Formula, Symmetry, Case, Functional, Remark, Result
amorphous Si3N4 with 4.3 NH2 and 4.3 NH per nm², -, "chlorotrimethylsilane adsorbed, 1.16 nm² cell", transition-state theory on rev-vdW-DF2//r2SCAN+rVV10, not checked against measurements; one patch of a glass that a learned potential made; the slab has a lower form, Arrhenius activation energy of molecular desorption at 250 °C 0.41 eV; common logarithm of k_des in s⁻¹ for the molecularly adsorbed species leaving intact at 150 °C 11.2; common logarithm of k_des in s⁻¹ for the molecularly adsorbed species leaving intact at 250 °C 12.2; common logarithm of k_des in s⁻¹ for the molecularly adsorbed species leaving intact at 350 °C 12.8
Cl on O's site in amorphous In-Ga-Zn oxide (In:Ga:Zn = 5:1:3), -, "at an O site originally bonded to Zn at 1.99 Å, In at 2.05 Å, In at 2.09 Å, Fermi level at the conduction band minimum, against ½Cl2 and ½O2", HISS, a learned potential made the glass; not checked against measurements; one site in one model, formation energy in charge state +1 1.39 eV
half-Heusler MgAuSn, F-43m, -, PBEsol, not checked against measurements, "product of bulk resistivity and electron mean free path, ρ₀λ, for constant mean free path 12.1 ×10⁻¹⁶ Ω m²"
hydrogenated amorphous silicon nitride (SiN:H) with 20% H (modelled as Si44N62H26), -, "reaction Si-H + H2S → Si-SH + H2 of one molecule with one Si-H bond, at one 1.48 Å bond picked for a low transition state, with the attacked Si bonded to 1 H and 3 N, and the leaving H to 1 Si", PBE0-D3(BJ) on r2SCAN+rVV10 geometries, "barely checked against measurements; the glass is a bond-switching model; other bonds change too; probably about 0.2 eV too low, to judge by coupled cluster on molecules", energy of the transition state with respect to the separated reactants (free molecule and glass) 0.95 eV; activation energy relative to the molecule's lowest-energy state next to the bond 1.82 eV
"B/P co-doped amorphous silica (3 B and 2 P per 14 Si, Si28B6P4O75 supercell)", -, "reaction B-O + NH3 → B-NH2 + H-O of one molecule with one B-O bond, one representative bond, r = 1.35 Å, attacked atom B (neighbors O ×3), leaving atom O (neighbors B ×1, Si ×1, bond angle 149°)", rev-vdW-DF2 on r2SCAN+rVV10 geometries, "barely checked against measurements; the glass is a bond-switching model; probably about 0.2 eV too low, to judge by coupled cluster on molecules", energy of the transition state with respect to the separated reactants (free molecule and glass) 1.01 eV
amorphous InGaZnO4 of low density (5.53 g/cm³), -, "O atom (neighbours Ga at 1.94 Å (which has 3 O), Ga at 1.94 Å (4 O), Zn at 2.17 Å (4 O), In at 2.27 Å (4 O); 2.7 Å from the defect) at an O vacancy holding one H (charge +1; as H on metal; the missing O was bonded to 1 In and 2 Ga; nearest metals Ga at 1.8 Å, Ga at 1.8 Å, In at 2.2 Å, Zn at 3.4 Å and In at 3.4 Å)", HSE06 ΔSCF on r2SCAN geometries, "not checked against measurements; a learned potential made the glass; without the cell's charged background, about 0.2 eV higher per unit of positive charge", O 1s core-level shift (CLS) from the mean O binding energy in the pristine film 1.46 eV
an isolated pair of neutral P and Sn atoms, -, "lowest electronic state found, spin-unrestricted", scalar-relativistic r2SCAN, -, net number of unpaired electrons at 0.6 Å 1; net number of unpaired electrons at 0.7 Å 1; net number of unpaired electrons at 0.8 Å 1; net number of unpaired electrons at 0.9 Å 1; net number of unpaired electrons at 1 Å 1; net number of unpaired electrons at 1.1 Å 1
gas-phase oxidative addition IrCp(CO) + CH3OH → IrH(CH3O)Cp(CO), -, -, PBE0-D3(BJ)//ωB97X-D3(BJ), the same calculation in ωB97M-V missed its lab check on activation energies; strong spin-orbit coupling is left out, "enthalpy of activation at 298 K (singlet pathway, from separated reactants) -41.2 kJ/mol"